Computed values

WMo (Cmme) (-0.75% isotropic strain within the (001) plane) was studied in SevenNet-0 (machine-learned potential), where its strain energy equals 1.150 meV atom⁻¹ and its avg. in-plane stress (+ = tension) equals -1.621 GPa.
LaRhGe$_3$ (I4mm) was studied in LAK (remark: doubtful: it includes the strain energy of another functional's geometry), where its E$_{form}$ equals -0.7 eV per atom.